Computed values

We ran HSE06 on the (110) surface of ScCrO4 (space group I41/amd) (7.2 Å film) (remark: doubtful: the run may have ended in a false, metastable or unconverged electronic or spin state) and found that its calculated band gap is 0.0 eV.
We ran TASK on B$_4$CoCr$_6$Fe (space group No. 38) and found that its calculated band gap is 0.0 eV.
We ran HISS on GeSi$_2$Ta$_3$Zr$_3$ (space group No. 189) and found that its calculated band gap is 0.0 eV.
When Co$_2$Fe (space group No. 140) is calculated with PBEsol+DMFT, the calculated band gap is 0.0 eV.
We ran HISS on Ba$_3$BiCl$_3$Sb$_2$Sr$_3$ (space group No. 8) and found that its calculated band gap is 1.8 eV.
We ran r²SCAN on a (10$\bar{1}$0) slab of MgS$_3$Sr$_2$ (space group No. 164) (d$_{slab}$ = 3.5 Å) and found that its calculated band gap is 1.2 eV.
When a (1 0 0) slab of AlFe$_2$ (space group No. 139) (d$_{slab}$ = 7.2 Å) is calculated with r²SCAN+rVV10, the calculated band gap is 0.0 eV.
We ran PBEsol on a (10$\bar{1}$1) slab of F$_3$KSn (space group No. 148) (d$_{slab}$ = 16.0 Å) and found that its calculated band gap is 3.6 eV.
When Ir$_5$Ti$_6$W (space group No. 65) is calculated with r²SCAN, the calculated band gap is 0.0 eV.
When the (010) surface of CaPtAl (space group Pbcm) (7.5 Å film) is calculated with r²SCAN+SOC, the calculated band gap is 0.0 eV.
We ran HSE03 on a (1 0 0) slab of Al$_2$CaTe$_4$ (space group No. 125) (d$_{slab}$ = 4.0 Å) and found that its calculated band gap is 2.6 eV.
When Ge$_2$Sc (space group No. 70) is calculated with HSE06, the calculated band gap is 0.0 eV. Experiment gives Ge2Sc (ZrSi2 type) a band gap of 0 eV (a metal, no gap).
When LiBaBiI6 (space group P312) is calculated with DD-r²SCANH, the calculated band gap is 4.0 eV.
We ran HSE06 on a (10-10) film of AlF$_6$K$_2$ (approximately 10 Å thick, indexed in the ordered unit cell, with Na on the outermost K sites) and found that its calculated band gap is 0.0 eV.
When a sheet of C$_2$CuF$_6$O$_6$S$_2$ (space group No. 2) (2-layer) is calculated with r²SCAN+D3(BJ), the calculated band gap is 1.0 eV.
We ran HSE06 on a (1 1 0) slab of Hf$_4$MgN$_5$ (space group No. 87) (d$_{slab}$ = 10.0 Å) and found that its calculated band gap is 0.0 eV.